DFT results

| formula | system | method | remark | thermodynamic threshold energy at 0 K [eV] |
|---|---|---|---|---|
| reaction SiFBr$_{2}$(g) + e⁻ → SiFBr(g) + Br⁻(g) | - | B2GP-PLYP-D3(BJ)//ωB97X-D3(BJ) | not checked against measurements | -1.14 |
| e + CFClI$_{2}$ → F + CClI$_{2}$+ + 2e (dissociative ionization, gas phase) | - | CCSD(T)//ωB97X-D3(BJ) | - | 11.89 |
| gas-phase dissociative ionization e⁻ + ScEtCl2 → ScCl2⁺ + C2H5 + 2 e⁻ | - | r²SCAN-D4//ωB97X-D3(BJ) | not checked against measurements | 9.75 |
| gas-phase DEA reaction RuCl2(OH) + e⁻ → RuCl(OH) + Cl⁻ | - | PBE0-D3(BJ)//ωB97X-D3(BJ) | not checked against measurements; a ground state's spin is unsure | -0.82 |
| dissociative electron ionisation of an isolated SnO(OH) molecule into SnO⁺, neutral OH and 2 outgoing electrons | - | r²SCAN-D4//ωB97X-D3(BJ) | not checked against measurements | 11.59 |
| the gas-phase dissociative ionization e⁻ + MoO(OMe) → MoO⁺ + OCH3 + 2 e⁻ | - | B2GP-PLYP-D3(BJ)//ωB97X-D3(BJ) | not checked against measurements; a ground state's spin is unsure | 12.03 |
| the gas-phase dissociative electron attachment e⁻ + InMeI2 → InI2 + CH3⁻ | - | CCSD(T)//ωB97X-D3(BJ) | not checked against measurements | 2.47 |
| the gas-phase ion-pair formation e⁻ + RhBr(CO)2 → Rh(CO)2⁺ + Br⁻ + e⁻ | - | B2GP-PLYP-D3(BJ)//ωB97X-D3(BJ) | not checked against measurements; a ground state's spin is unsure | 7.92 |
| dissociative ionization of gaseous SeH(SH) by electron impact to give SeH + SH⁺ + 2 e⁻ | - | ωB97M-V//ωB97X-D3(BJ) | not checked against measurements | 12.71 |
| gas-phase electron-impact dissociative ionization GeCl(NH$_{2}$)$_{2}$ + e⁻ → Cl⁺ + Ge(NH$_{2}$)$_{2}$ + 2e⁻ | - | PBE0-D3(BJ)//ωB97X-D3(BJ) | not checked against measurements | 15.11 |
| EI fragmentation GeBr + e⁻ → Br⁺ + Ge + 2e⁻ in the gas phase | - | ωB97M-V//ωB97X-D3(BJ) | not checked against measurements; an atom's spin-orbit lowering may be too small | 15.14 |
| gas-phase electron-impact dissociative ionization RhS$_{2}$ + e⁻ → S⁺ + RhS + 2e⁻ | - | PBE0-D3(BJ)//ωB97X-D3(BJ) | not checked against measurements; a ground state's spin is unsure; a species has a lower, rearranged form | 13.63 |
| electron-impact ion-pair formation from gas-phase CF$_{3}$SF$_{5}$ giving SF$_{5}$CF$_{2}$⁺ and F⁻ | parent molecule: trifluoromethylsulfur pentafluoride | ωB97M-V//ωB97X-D3(BJ) | not checked against measurements | 10.90 |
| gas-phase dissociative ionization e⁻ + As(tBu)Cl2 → AsCl2 + tBu⁺ + 2 e⁻ | - | r²SCAN-D4//ωB97X-D3(BJ) | not checked against measurements | 8.96 |
| electron-impact ion-pair formation from gas-phase C$_{2}$F$_{5}$COF giving CF$_{3}$CF$_{2}$CO⁺ and F⁻ | parent molecule: pentafluoropropionyl fluoride | PBE0-D3(BJ)//ωB97X-D3(BJ) | not checked against measurements | 10.43 |
| gas-phase ion-pair formation e⁻ + B(SiMe3)Cl2 → BCl2⁻ + SiMe3⁺ + e⁻ | - | PBE0-D3(BJ)//ωB97X-D3(BJ) | not checked against measurements | 8.77 |
| Zn(OAc)⁺ + OAc⁻ channel in the electron-impact ion-pair dissociation of gas-phase Zn(OAc)$_{2}$ | - | ωB97M-V//ωB97X-D3(BJ) | not checked against measurements | 9.23 |
| gas-phase dissociative ionization e⁻ + MoMeCl → MoCl + CH3⁺ + 2 e⁻ | - | B2GP-PLYP-D3(BJ)//ωB97X-D3(BJ) | not checked against measurements | 12.10 |
| formation of the loosely bound complex NI⁻ and a free O atom by DEA to NOI in the gas phase | - | B2GP-PLYP-D3(BJ)//ωB97X-D3(BJ) | not checked against measurements | 3.93 |
| e + MoBr$_{3}$ → Br + MoBr$_{2}$+ + 2e (dissociative ionization, gas phase) | - | r²SCAN-D4//ωB97X-D3(BJ) | not checked against measurements | 11.73 |
| gas-phase dissociative electron attachment e⁻ + Ir(dmae)2 → Ir(dmae)⁻ + dmae | dmae: 2-dimethylaminoethoxo | ωB97M-V//ωB97X-D3(BJ) | not checked against measurements; a ground state's spin is unsure | 5.24 |
| gas-phase dissociative electron attachment e⁻ + HfMeF → HfMe + F⁻ | - | B2GP-PLYP-D3(BJ)//ωB97X-D3(BJ) | not checked against measurements; the spin-orbit correction may lower a closed shell slightly too much | 3.49 |
| the gas-phase ion-pair formation e⁻ + GaH2(NMe2) → GaH2⁺ + NMe2⁻ + e⁻ | - | B2GP-PLYP-D3(BJ)//ωB97X-D3(BJ) | not checked against measurements | 10.01 |
| reaction SiH$_{2}$Cl$_{2}$(g) + e⁻ → SiH$_{2}$Cl(g) + Cl⁻(g) | - | B2GP-PLYP-D3(BJ)//ωB97X-D3(BJ) | not checked against measurements | 1.14 |